one-shot HSE06 on r2SCAN+rVV10 orbitals and geometries predicts that a substrate-free Hf<sub>0.5</sub>Zr<sub>0.5</sub>O<sub>2</sub> film 8 cation layers thick, cut parallel to the (100) plane of the tetragonal P42/nmc crystal (Miller indices referred to a 3.6 × 3.6 × 5.2 Å cell, alternating Hf and Zr planes, 2 O each replaced by 2 F per surface per 37 Å² cell) (remark: not checked against measurements; the bare film is only metastable; it may have no barrier to the lower form; only metastable) has an energy change from the bare film (per O replaced by 2 F, taking up HF and giving off H2O, negative if favorable) of -2.324 eV and a change in ionisation energy from the bare film (from the bulk band edge, mean of both faces) of 2.68 eV.